| crystal | symmetry | system | functional | remark | result |
|---|---|---|---|---|---|
| RbVF₄ | Cmmm, orthorhombic | - | r2SCAN+U | - | V/N 16 A^3/atom |
| MgZnSe₂ | Pmn2₁, orthorhombic | p-type conduction | r2SCAN+SOC | - | thermopower at 600 K for a doping level of 1e+18 cm⁻³ 638 μV K⁻¹; thermopower at 600 K for a doping level of 1e+19 cm⁻³ 440 μV K⁻¹; thermopower at 600 K for a doping level of 1e+20 cm⁻³ 248 μV K⁻¹; thermopower at 600 K for a doping level of 1e+21 cm⁻³ 95 μV K⁻¹ |
| La3Mg3In8 | Immm | - | r²SCAN | - | high-energy cut-off of the phonon spectrum 30 meV |
| TeSe2 | P21 | - | r2SCAN and r2SCAN+rVV10 | signs depend on the cell's orientation | linear EO (Pockels) coefficient r22 29.7 pm/V; linear EO (Pockels) coefficient r32 -6.67 pm/V; linear EO (Pockels) coefficient r12 6.41 pm/V; linear EO (Pockels) coefficient r52 6.38 pm/V; linear EO (Pockels) coefficient r61 4.98 pm/V; linear EO (Pockels) coefficient r41 4.21 pm/V |
| Sc3Rh5B2 | P4/mbm | - | r²SCAN | - | ωp 3.7 eV; rms electron speed at EF 0.45 ×10⁶ m/s; logarithmic average phonon frequency ω_log 23 meV; α²F(ω)/ω-weighted RMS phonon energy 32 meV; Eliashberg function moment 2∫ω α²F(ω) dω 240 meV²; energy below which phonons contribute 50% of the EPC constant λ 21 meV |
| CaAuBi | F-43m, cubic | - | HSE06+SOC | - | undoped conductivity σ divided by scattering time τ at room temperature 57 ×10¹⁸ per Ω m s; undoped conductivity σ divided by scattering time τ at 600 K 58 ×10¹⁸ per Ω m s; undoped conductivity σ divided by scattering time τ at 900 K 61 ×10¹⁸ per Ω m s |
| Ta₄NbRh | Cmmm, orthorhombic | - | r²SCAN | - | ωp 5.0 eV; rms electron speed at EF 0.57 ×10⁶ m/s; logarithmic average phonon frequency ω_log 17 meV; α²F(ω)/ω-weighted RMS phonon energy 19 meV; Eliashberg function moment 2∫ω α²F(ω) dω 95 meV²; energy below which phonons contribute 50% of the EPC constant λ 18 meV |
| ZnBeTe₂ | I-42d, tetragonal | - | r2SCAN+rVV10 and r2SCAN | - | vibrational frequency with the highest IR intensity 446 cm⁻¹; absolute infrared intensity of the most intense band 491 km/mol; infrared intensity sum 1040 km/mol; max. polar LO freq. 465 cm⁻¹ |
| CuGaTeSe | I2₁2₁2₁, orthorhombic | - | r2SCAN+rVV10 and r2SCAN | signs depend on the cell's orientation | piezoelectric constant d14 -1.2 pC/N; piezoelectric constant d25 -1.9 pC/N; piezoelectric constant d36 -1.9 pC/N |
| Y₂Ag₂Te₃Se | Cm, monoclinic | n-type carriers | HSE06+SOC | - | peak thermoelectric power factor per relaxation time at 600 K for a thermopower magnitude of 100 μV/K or more 17 ×10¹⁰ W/(m K² s) |
| ε-Ag₂V₄O₁₁ | - | - | r2SCAN+SOC | The undoped crystal's own electrons and holes change the coefficient by 10 μV/K or more up to 10¹⁸ per cm³ at 600 K and up to 10²⁰ at 900 K, and the second set's often at heavier doping and lower temperature too. Those values, of which some even have their sign reversed, hang on the gap, and on giving electrons and holes the same relaxation time. r2SCAN usually makes a gap too narrow. HSE06 gives these bands a gap of 1.87 eV | intrinsic S at 600 K -312 μV K⁻¹; intrinsic S at 900 K -287 μV K⁻¹ |
| Ti₃SnO₈ | Immm, orthorhombic | n-type carriers | r2SCAN+SOC | - | thermopower at room temperature for a doping level of 1e+18 cm⁻³ -558 μV K⁻¹; thermopower at room temperature for a doping level of 1e+19 cm⁻³ -363 μV K⁻¹; thermopower at room temperature for a doping level of 1e+20 cm⁻³ -189 μV K⁻¹; thermopower at room temperature for a doping level of 1e+21 cm⁻³ -69 μV K⁻¹ |
| CsIO₃ | Pmn2₁, orthorhombic | - | r²SCAN | - | O a-axis RMS displacement at 298 K 0.153 angstrom; rms displacement u_rms of O along [010] at T = 298 K 0.156 angstrom; root-mean-square displacement of oxygen along the c axis at 298 K 0.153 angstrom |
| Ca2NiPdZn | Imm2 | - | r²SCAN | - | high-energy cut-off of the phonon spectrum 29 meV |
| Ba₃NpF₁₀ | Cmcm, orthorhombic | - | r²SCAN | - | magnetization M 0.2 μB per atom |
| TiAs₂O₇ | C2/c, monoclinic | - | r²SCAN | - | Ti-projected mean phonon frequency 311 cm⁻¹; As-projected mean phonon frequency 327 cm⁻¹; O-projected mean phonon frequency 469 cm⁻¹ |